Q: What does HSE06 ΔSCF on r2SCAN+rVV10 geometries give for a C atom (in C13H17HfO; bonded to 3 H and O) of the adsorbed product of the step O-H* + Hf(MeCp)2Me(OMe) → O-Hf(MeCp)2(OMe)* + CH4 on hydroxylated (-111) surface of monoclinic HfO2 with 2.3 terminal and 2.3 bridging OH groups per nm² (coverage = 0.76/nm2) (remark: its lab check passed, but had no case like this; the product may have lower forms)?
A: The C 1s XPS binding energy referred to the vacuum level of the surface before adsorption and calibrated to a single measured peak is 291.34 eV.

Q: What does LC-ωPBE-D3(BJ)/SMD//B3LYP-D4 give for the aqueous reaction with reactants CH3C(O)OOH and GeF3(SnH3) and products CH3COOH and GeF3(OSnH3) (1 M in pure H2O, no dissociation, no explicit solvent waters) (remark: checked against only a few measurements)?
A: The Gibbs free energy change for the reaction at 25 °C is -329.4 kJ mol⁻¹.

Task: estimate the r2SCAN+rVV10 result for the band of the C-H stretch of CH3 bonded to Ru and Si (the 2nd highest in wavenumber of 3 such; one mode per cell) at the reacting site before the step Cl* + SiMe3* → SiMe3Cl (earlier: SiMe3Cl dissociates at its bond to Cl) on bare ruthenium (0001) substrate (simulation cell of 1.0 nm²) (remark: such values missed their lab check in r2SCAN+rVV10).
Answer: band position (harmonic approximation) 2652 cm-1, Morse estimate of the anharmonic vibrational wave number 2521 cm-1 and harmonic wavenumber ν̃ of the deuterated analogue (D instead of H) 1936 cm-1

Q: What does LAK on r2SCAN geometries give for bulk InAs (F-43m) in which Al substitutes for 6.25% of the In (N_Al = 1.1×10²¹ cm⁻³) (non-SOC calculation, ordered array of charge-neutral dopants, undoped r2SCAN+rVV10 cell parameters) (remark: not checked against measurements)?
A: The free carriers per dopant in the host bands is 0.00.